First-principles data

## AgSbSe (101) surface [No. 2]
r2SCAN+rVV10 results
remark: perhaps lowered by a distortion
surface energy: 0.45 J m-2

## AuZn2TlO4 (11-20) surface [No. 166]
DFT (r2SCAN) results
surface energy: 0.81 J m-2

## Ti2MnSb3 [P63/mmc], (10-11) surface
DFT (r2SCAN) results
surface energy: 1.05 J m-2

## RuCoY (101) surface [No. 74]
DFT (r2SCAN) results
surface energy: 2.04 J m-2

## PtPdNi4 (113) surface [No. 38]
DFT (r2SCAN) results
surface energy: 1.75 J m-2

## La2RbC6O6N6Cl (0001) surface [No. 176], another cut
r2SCAN+rVV10 results
surface energy: 0.36 J m-2

## Sr8Ru4WTeO24 [P2/m], (101) surface
DFT (r2SCAN) results
surface energy: 0.91 J m-2

## RuMnTc3V3 (32-51) surface [No. 166]
DFT (r2SCAN) results
surface energy: 3.16 J m-2